Calculated properties

At the DFT-r2SCAN level, Na3MgNi4O8 (sodium magnesium nickel oxide) (P2/m) (remark: the magnetic order is undecided) shows a largest atom-resolved magnetic moment of 1.59 μB, a magnetic polarization J of 0.23 T and a min(E_non-FM) − EFM of -36 meV per magnetic atom. According to PBE+U, Y5Fe2O12 (yttrium iron oxide) (C2/m) has a largest atom-resolved magnetic moment of 2.61 μB, a magnetic polarization J of 0.00 T and a min(E_non-FM) − EFM of -4 meV per magnetic atom. According to r²SCAN+rVV10, NiVO3 (nickel vanadium oxide) (P-1) (remark: the magnetic order is undecided) has a largest atom-resolved magnetic moment of 1.55 μB. According to DFT-r2SCAN, MnFeGaSe4 (manganese iron gallium selenide) (I-4) has a largest atom-resolved magnetic moment of 4.11 μB, a magnetic polarization J of 0.00 T and a min(E_non-FM) − EFM of -233 meV per magnetic atom. According to r²SCAN+U, Ni5In2Si4O16 (C2/m) (remark: the magnetic order is undecided) has a largest atom-resolved magnetic moment of 1.70 μB, a magnetic polarization J of 0.43 T and a min(E_non-FM) − EFM of 0.0 meV per magnetic atom. According to DFT-r2SCAN, Mn4Te3Se (I-42m) has a largest atom-resolved magnetic moment of 4.26 μB, a magnetic polarization J of 0.00 T and a min(E_non-FM) − EFM of -110 meV per magnetic atom. According to DFT-r2SCAN, Fe3Ni4As4 (iron nickel arsenide) (I-42m) has a largest atom-resolved magnetic moment of 3.22 μB, a magnetic polarization J of 0.84 T, a Fermi-level spin polarization magnitude of 100 % and a min(E_non-FM) − EFM of 34 meV per magnetic atom. At the DFT-r2SCAN level, W2Ni3B (tungsten nickel boride) (P6_3/mmc) shows a largest atom-resolved magnetic moment of 0.40 μB, a magnetic polarization J of 0.26 T, a Fermi-level spin polarization magnitude of 11 % and a min(E_non-FM) − EFM of 5 meV per magnetic atom. According to r²SCAN+D4, ordered Li3MoI4.5Br1.5 (P-62m) has a largest atom-resolved magnetic moment of 1.89 μB, a magnetic polarization J of 0.00 T and a min(E_non-FM) − EFM of -480.7 meV per magnetic atom. At the DFT-r2SCAN level, RbNiGeO4 (P2_1/m) shows a largest atom-resolved magnetic moment of 0.84 μB, a magnetic polarization J of 0.12 T and a min(E_non-FM) − EFM of 0.0 meV per magnetic atom. At the DFT-r2SCAN level, CaMnN2 (calcium manganese nitride) (Fdd2) shows a largest atom-resolved magnetic moment of 2.54 μB, a magnetic polarization J of 0.70 T, a Fermi-level spin polarization magnitude of 100 % and a min(E_non-FM) − EFM of 5.9 meV per magnetic atom. At the DFT-PBEsol level, VMn2H2 (vanadium manganese hydride) (P-3m1) shows a largest atom-resolved magnetic moment of 1.31 μB, a magnetic polarization J of 0.00 T, a Fermi-level spin polarization magnitude of 0.0 % and a min(E_non-FM) − EFM of -55 meV per magnetic atom.